At the r2SCAN level, the (101) surface of Cr5Al [P4/mmm] (10.9 Å film) (remark: doubtful) shows a workfunction of 3.85 eV.
At the HSE12 level, an AuZn2Ga(110) slab [P4/mmm] (7.4 Å thick) (remark: doubtful) shows a workfunction of 4.45 eV.
At the TM level, a HfTi3Pd2(110) slab [P4mm] (8.8 Å thick) shows a workfunction of 4.06 eV.
According to HSEsol, an In4Sn5(010) slab [C2/m] (7.2 Å thick) has a workfunction of 4.13 eV.
According to WC, a K2VBr6(110) slab [C2/m] (11.7 Å thick) has a workfunction of 5.57 eV.
At the HSEsol level, a 2D sheet of NbS2 [P-6m2] (4L) shows a workfunction of 6.40 eV.
According to HSE06, the (110) surface of Nb3W4Mo [P4mm] (9.0 Å film) has a workfunction of 4.67 eV.
At the r2SCAN level, a film with its surfaces parallel to the (100) planes of Sc2Ni6Si (slab thickness of about 8 Å, indexed in the ordered cell, Ni atoms nearest the surface replaced with Co) (remark: doubtful) shows a workfunction of 4.14 eV.
According to PBEsol, a Co2Ni(100) slab [I4/mmm] (6.1 Å thick) has a workfunction of 4.60 eV.
At the LDA level, the (010) surface of Y3Ni2Si2 [Immm] (4.1 Å film) shows a workfunction of 3.36 eV.
At the PBEsol level, a LaNi4Si2(101) slab [I4/mcm] (10.3 Å thick) shows a workfunction of 3.53 eV.
At the r2SCAN level, an Au5In2Sb2(10-10) slab [P-3m1] (14.2 Å thick) shows a workfunction of 4.42 eV.
According to r2SCAN, a NbMoN2(11-20) slab [P6_3/mmc] (4.3 Å thick) has a workfunction of 3.80 eV.
At the r2SCAN level, a SnHg3Se4(100) slab [I-42m] (9.4 Å thick) shows a workfunction of 4.31 eV.
According to PBEsol, a BaPd2Ga(11-20) slab [R-3m] (4.4 Å thick) has a workfunction of 3.69 eV.
At the PBEsol level, the (11-20) surface of TiV3C2P2 [P3m1] (7.6 Å film) shows a workfunction of 4.31 eV.
According to OFR2, a RhGaO4(110) slab [I4_1md] (11.2 Å thick) has a workfunction of 7.01 eV.
According to vdW-DF-C09, a film with its surfaces parallel to the (001) planes of Fe2Co (roughly 12 Å in thickness, a {110} face of the cubic parent, outermost iron substituted with ruthenium) has a workfunction of 5.40 eV.
According to HSEsol+SOC, the (010) surface of Zr3Pt3ZnAl2 [Amm2] (18.3 Å film) has a workfunction of 4.03 eV.
According to LDA, the (0001) surface of HgBi2 [P-3m1] (10.7 Å film) has a workfunction of 4.31 eV.
At the HSE06 level, a Ta7Mo(11-20) slab [R-3m] (4.6 Å thick) shows a workfunction of 4.66 eV.
According to mBEEF, an AgCu3(001) slab [Imma] (14.7 Å thick) has a workfunction of 4.52 eV.
At the r²SCAN+SOC level, a Ta2VC2(11-20) slab [R-3m] (6.1 Å thick) shows a workfunction of 3.62 eV.
According to HSE06, the (11-20) surface of Co3Zn [R-3m] (6.3 Å film) has a workfunction of 4.28 eV.